First-principles data

1. gaseous SnH3Me, name: trihydrido(methyl)tin: r2SCAN-D4//ωB97X-D3(BJ) (remark: not checked against measurements) first vertical ionization energy 10.41 eV, IP_ad 9.32 eV
2. amorphous SiO2 surface with an OH density of 4.1 nm⁻², reaction O-H* + MoCl5 → O-MoCl4* + HCl at a full inhibitor layer of bis(dimethylamino)dimethylsilane (bound by SiMe2(NMe2)2 + H* → SiC4H12N* + C2H7N; 2.1 per nm²), less one molecule per cell,, cell footprint 1.45 nm², gas pressure set to 10 Pa: transition-state theory on rev-vdW-DF2//r2SCAN+rVV10 (remark: not checked against measurements; one patch of a glass that a learned potential made; the reference layer relaxed to a lower form; the slab has a lower form; with estimated vibrations) Arrhenius activation energy of the reaction from the adsorbed state at 400 °C 0.92 eV, log k (base 10, k in s⁻¹) for the surface reaction from the adsorbed state at 400 °C 6.3, base-10 logarithm of the reverse rate coefficient in s⁻¹ at 400 °C 7.6, Arrhenius-form activation energy for release of the gaseous product from the surface at 400 °C 0.20 eV, 400 °C desorption rate constant of the gaseous product, as log10(k/s⁻¹) 12.8, log10 of the reaction probability at 400 °C -6.4
3. F impurity at the Σ9 (114)[1-10] symmetric tilt grain boundary in face-centered cubic Rh, Γ = 1/1.23 atoms/nm²: DFT (r2SCAN) (remark: this method missed its lab check) minimum segregation energy over all sites, relative to a substitutional site in bulk Rh (negative if bound) -0.87 eV
4. free-standing TiO2 in the rutile structure (P42/mnm, (110) slab, thickness = 4 cation layers), 5 adsorbed H2O per face in a 2×1 cell (38 Å²): r2SCAN+rVV10 (remark: not checked against measurements) average bond length d_avg between surface OH and its 2 coordinating cations 2.00 Å, average Bader charge on surface OH groups coordinated to 2 metal atoms -0.62 e, average Bader charge q of non-cation-bound H2O at the surface 0.01 e, average M–H2O bond length for surface H2O coordinated to 1 cation 2.20 Å, mean QTAIM charge of surface H2O with 1 nearest-neighbour cation 0.01 e